First-principles data

compound, space group, case, functional, remark, result
CrAlSe3, "P21/m, monoclinic", "2D slab, 1-layer slab", r2SCAN+rVV10, -, cleavage energy 0.24 J/m2
Nb2Cr3Si, "P63/mmc, hexagonal", "neutral missing Nb atom, 36-atom cell, chemical potentials of the pure elements", DFT-HSE06, doubtful: it includes the strain energy of another functional's geometry, defect formation energy 5.52 eV
Mn4Co3Ni, "I4/mmm, tetragonal", "(100) slab, slab thickness = 4.0 Å", HSE12, doubtful: it includes the strain energy of another functional's geometry, surface energy 1.32 J/m2
Ti8Ir2Ga, "C2/m, monoclinic", "(110) slab, slab thickness = 4.1 Å", DFT-r2SCAN, -, mean distance to the nearest neighbour 2.495 Å; distance between the film's outermost nuclei 3.469 Å; shortest distance between two atoms 2.397 Å
Ti5Mo, P-1, "(110) surface, 7.9 Å film", r2SCAN+SOC, -, work function 3.86 eV
Ti3Nb3Ge2Si, "P-62m, hexagonal", "(10-10) slab, slab thickness = 17.7 Å", r2SCAN+SOC, -, work function 4.11 eV
Pd5Se, "C2/m, monoclinic", -, SevenNet-0 (machine-learned potential), -, shear modulus (Hill average) 19.59 GPa; Young's modulus (Hill average) 55.95 GPa; Poisson's ratio (Hill average) 0.428; longitudinal speed of sound in a polycrystal 3.819 km/s; transverse speed of sound in a polycrystal 1.358 km/s; elastic Debye temperature 182.6 K
Ga2B5P6Sb, "R3m, rhombohedral", "neutral missing P atom (site 6 of 6), periodic cell with 42 atoms", optPBE-vdW, -, theoretical gap between filled and empty levels 0.000 eV
L12 NbRu3, -, "substitutional As on the Nb site, substituted fraction x = 1/8", DFT-HSE06, -, density of states within about 0.4 eV of the Fermi level 0.810 states/eV per atom
PbCdSnTe3, Imm2, "(100) surface, 4.4 Å film", DFT-HSE06, doubtful: it includes the strain energy of another functional's geometry, surface energy 0.14 J/m2
Ca2ZnNAs, "P21/m, monoclinic", -, PET-MAD-S 1.6 (machine-learned potential), -, volume 19.5 Å³/atom
NiNbO4, "I41md, tetragonal", "(100) slab, slab thickness = 9.8 Å", DFT-PBEsol, -, net moment 0.17 μB/atom
Sc6PtS2, "P-62m, hexagonal", -, DFT-PBEsol, -, elastic constant C33 128.7 GPa; elastic constant C44 64.44 GPa; Poisson's ratio (Hill average) 0.308; longitudinal speed of sound in a polycrystal 5.249 km/s; transverse speed of sound in a polycrystal 2.765 km/s; elastic Debye temperature 348.8 K
K2MnH6, "Fm-3m, cubic", "substitutional Bi on the Mn site, substituted fraction x = 1/4", LAK, -, largest spin moment on one atom 3.199 μB
Pt4Cu3, "R3, rhombohedral", "neutral missing Pt atom (site 1 of 2), periodic cell with 28 atoms", DFT-r2SCAN, -, mean outward shift of the defect site's first shell of neighbours -0.044 Å; largest shift of a host atom 0.056 Å
Sc4Ge3, I-43d, "Sn substituting for Ge, 16.7% Sn", rVV10, -, density of states within about 0.4 eV of the Fermi level 0.558 states/eV per atom
In4TiVF2Cl8, "I4/mmm, tetragonal", -, DFT-PBEsol, -, net moment 0.19 μB/atom
NaTlO2, "I41/amd, tetragonal", "(101) slab, slab thickness = 12.8 Å", r2SCAN+rVV10, -, electron affinity 3.67 eV
SrRh2SiGe, I4mm, "neutral Ge vacancy, 25-atom cell", AM05, -, density of states within about 0.4 eV of the Fermi level 0.395 states/eV per atom
InB4PSb4, I-4, "neutral In interstitial, 30-atom cell, from the pure elements", PET-MAD-S 1.6 (machine-learned potential), -, defect formation energy 4.70 eV
MgScTi4Co6, "I4/mmm, tetragonal", -, OFR2, -, density of states within about 0.4 eV of the Fermi level 0.479 states/eV per atom; spin polarisation near the Fermi level 59.47 %; largest spin moment on one atom 0.972 μB
NbPd9Al2, "P4/mmm, tetragonal", "neutral missing Pd atom (site 2 of 4), 48-atom cell, chemical potentials of the pure elements", DFT-HSE06, doubtful: it includes the strain energy of another functional's geometry, defect formation energy 1.79 eV
wolframite-type ScTaO4, -, "substitutional In on the Ta site, substituted fraction x = 1/8", r2SCAN+rVV10, -, substitution energy 9.58 eV
Nb4W5, "I4/mmm, tetragonal", "(100) slab, slab thickness = 19.2 Å", HISS, doubtful: it includes the strain energy of another functional's geometry, surface energy 4.03 J/m2